Task: estimate the r2SCAN result for a Ge dangling bond (backed by two Si and one Ge) with P in place of the Ge near the interface of SiO2 on relaxed Si0.5Ge0.5(001) (0.9 Å deep in Si0.5Ge0.5, measured from interface 1) (remark: one site in one model; shallow levels aren't counted).
Answer: stable charge state across the Si0.5Ge0.5 band gap 0.00 e